{"formula": "Ti₃Hf₂C₂N₃", "sg": "R3m, No. 160", "case": "+1.2% biaxial strain in the (0001) plane", "xc": "GGA-PBE", "volume per atom [Å^3/atom]": 11}
{"formula": "Ga3AlP2As2", "sg": "Pmm2", "case": "+1% uniaxial strain along [001]", "xc": "GGA-PBE", "volume per atom [Å^3/atom]": 22}
{"formula": "AgZn₂InSe₄", "sg": "Cm, No. 8", "xc": "MACE-MPA-0 (machine-learned potential)", "shear modulus (VRH average) [GPa]": 16.60, "modulus of elasticity (Hill average) [GPa]": 44.61}
{"formula": "TiW", "sg": "Pm-3m, No. 221", "xc": "r2SCAN meta-GGA", "remark": "without LO-TO splitting", "maximum zone-center phonon frequency (no LO-TO splitting) [cm⁻¹]": 247}
{"formula": "WP₂", "sg": "C2/m, No. 12", "case": "+1.2% uniaxial strain along [001]", "xc": "r2SCAN meta-GGA", "DOS within ~0.2 eV of E_F [states/eV per atom]": 0.252, "ΔE vs. the undeformed cell [meV per atom]": 1.992, "tension-positive uniaxial stress [GPa]": 3.795}
{"formula": "ZrTaSi2", "sg": "P21/m", "xc": "LAK", "DOS within ~0.2 eV of E_F [states/eV per atom]": 0.394}
{"formula": "AlMoN2", "sg": "P-3m1", "xc": "GGA-PBEsol", "volume per atom [Å^3/atom]": 9}
{"formula": "WMoZn12", "sg": "R-3m", "case": "-3% biaxial strain in the (0001) plane", "xc": "GGA-PBE", "a-axis lattice constant [angstrom]": 5.277, "unit-cell edge length c [angstrom]": 27.09, "crystallographic density D_x [g/cm^3]": 8.118, "mean nearest-neighbour (NN) spacing [angstrom]": 2.637, "shortest Mo nearest-neighbour distance [angstrom]": 2.638, "maximum first-shell bond length around molybdenum [angstrom]": 2.721}
{"formula": "FeCo₂Ni", "sg": "Pmm2, No. 25", "case": "on the lattice of FeCo2Pd", "xc": "GGA-PBEsol", "DOS within ~0.2 eV of E_F [states/eV per atom]": 1.028, "average v_F [10⁵ m/s]": 2.400, "spin polarization around the Fermi energy [%]": -70.48, "highest spin moment of any atom [Bohr magnetons]": 2.632}
{"formula": "CaPdCoSb₂", "sg": "P-4m2, No. 115", "xc": "GGA-PBE", "total magnetic moment per atom [μB/atom]": 0.0}
{"formula": "ordered Sn₀.₂Si₀.₈C", "sg": "I-4m2, No. 119", "xc": "GGA-PBE", "Debye temperature from elastic wave velocities [K]": 880.1}
{"formula": "Ta2MoCo9", "sg": "R3m", "xc": "MACE-MPA-0 (machine-learned potential)", "lowest q = 0 optical phonon frequency ν_opt (minus sign if imaginary) [cm⁻¹]": 85.13}